Computed values

r2SCAN meta-GGA run on Zn₂GaSn in I-42d finished: average imaginary part of the interband relative permittivity (800–2500 nm) = 32
r2SCAN meta-GGA run on Ca₂Mo₂Si₂C in C2/m finished: average imaginary part of the interband relative permittivity (800–2500 nm) = 22